Computed values

Compound, Case, Method, Remark, Log10 of the forward rate constant in s⁻¹ (200 °C), Log10 of the forward rate constant in s⁻¹ (300 °C), Log10 of the forward rate constant in s⁻¹ (400 °C), "Log10 of the backward rate constant in s⁻¹ (300 °C, per site at unit coverages)"
surface reaction CHNH_ads → HCN_ads + H_ads on single-crystal Mo(111), -, harmonic transition-state theory on optB88-vdW//rev-vdW-DF2, the same calculation in rev-vdW-DF2 missed its lab check on barriers, 4.8, 6.2, 7.2, -0.9
reaction Al(Me-amd)(CH3)* → Al(Me-amd)* + CH3* on Ru(0001), "Me-amd: N,N'-dimethylacetamidinate", harmonic transition-state theory on rev-vdW-DF2, "this method missed its lab check on barriers; no saddle, as the path falls straight to the products", 10.0, 10.8, 11.4, 12.3
reaction CF3C(O)2CHC(CF3)O* → hfac* + O* on Ir(211), hfac: hexafluoroacetylacetonate, harmonic transition-state theory on RPBE//rev-vdW-DF2, -, 2.0, 4.0, 5.4, -8.0
Rh(CO)2* → Rh(CO)* + CO* on Rh(211), -, harmonic transition-state theory on r2SCAN+rVV10//rev-vdW-DF2, the same calculation in rev-vdW-DF2 missed its lab check on barriers; the slab's lower magnetic state isn't used, 10.3, 10.7, 10.9, 9.5
"cleavage of iodine from surface-bound MoOI3, with MoOI2 and I both staying adsorbed, on Mo3Si(110) terminated by silicon", -, harmonic transition-state theory on RPBE//rev-vdW-DF2, -, 13.0, 13.1, 13.1, 8.6